According to hybrid DFT (HSE06), a (001)-oriented surface of MgTi4O8 (F-43m) (t_film = 4.2 Å) has a work function of 2.92 eV. According to DFT-PBEsol, a (010)-oriented surface of Y5HfP6 (C2/m) (t_film = 5.9 Å) has a work function of 3.36 eV. According to DFT-PBEsol, a (110)-oriented surface of MnCo4Ga5 (P4/mmm) (t_film = 7.9 Å) has a work function of 4.88 eV. According to DFT (r2SCAN), the (110) surface of LaPdIn4 (Cmcm) (13.2 Å film) has a work function of 3.61 eV. According to hybrid DFT (HSE06), a (110)-oriented surface of Rh2NiAl3 (P4/mmm) (t_film = 4.2 Å) has a work function of 4.79 eV. According to DFT-PBEsol, a (10-10)-oriented surface of La6RhCo (R-3) (t_film = 9.7 Å) has a work function of 2.76 eV. At the DFT (r2SCAN) level, the (110) surface of MgScZnIn (F-43m) (7.2 Å film) shows a work function of 4.13 eV. According to DFT-PBEsol, the (100) surface of Au3InSb2 (I4/mmm) (4.0 Å film) (remark: doubtful) has a work function of 4.78 eV. At the DFT (LDA) level, a (10-10)-oriented surface of Mg3Y3IrPt2 (P-62m) (t_film = 12.6 Å) shows a work function of 2.70 eV. At the DFT (LDA) level, the (10-10) surface of Ti6In2O (P-3m1) (20.3 Å film) shows a work function of 4.32 eV. According to HSE12+SOC, a (110)-oriented surface of TaNbGe4 (C2/m) (t_film = 9.4 Å) has a work function of 4.80 eV. At the vdW-DF-cx level, the (111) surface of YGa3 (Pm-3m) (14.6 Å film) shows a work function of 4.11 eV. According to DFT (r2SCAN), the (010) surface of LaIrAuAl5 (Imm2) (11.0 Å film) has a work function of 3.96 eV. At the DFT-PBEsol level, a (100)-oriented surface of Zr2WGe2 (P4/mbm) (t_film = 13.6 Å) shows a work function of 3.98 eV. At the DFT-PBEsol level, a (100) film of Hf2IrSi2 (about 8 Å thick (on the ordered crystal's own axes), with Co for the outermost Ir) shows a work function of 4.20 eV. According to TM, a (110) film of Ag3Al7 (about 12 Å thick ({551} on the underlying cubic axes), with Sn for the outermost Al) has a work function of 4.19 eV. At the hybrid DFT (HSE06) level, a (001)-oriented surface of V11Pt (Immm) (t_film = 6.2 Å) shows a work function of 4.85 eV. At the r2SCAN+SOC level, a (010)-oriented surface of Ti4In (Immm) (t_film = 7.8 Å) shows a work function of 3.75 eV. At the DFT-PBEsol level, the (101) surface of La2Y4Sn3O2 (I4/mmm) (13.7 Å film) shows a work function of 2.62 eV. According to r2SCAN+SOC, a (10-10)-oriented surface of Mg3IrCu2 (P-3m1) (t_film = 3.8 Å) has a work function of 3.09 eV. At the vdW-DF-C09 level, a thin film exposing the (11-20) face of IrRhZn4Si2 (thickness ~8 Å, Co replacing the outermost Ir atoms) shows a work function of 4.56 eV. According to TASK, a (100)-oriented surface of TiCo (Pnma) (t_film = 13.0 Å) has a work function of 2.83 eV. According to hybrid DFT (HSE06), a (110)-oriented surface of Ta2MnFe (P4/mmm) (t_film = 4.3 Å) has a work function of 4.60 eV. At the DFT (LDA) level, Sb substituting for Te (next to 3 Ga) in a sheet of In2Ga4Te3S3 (1 in 9) (remark: doubtful) shows a work function of 5.59 eV.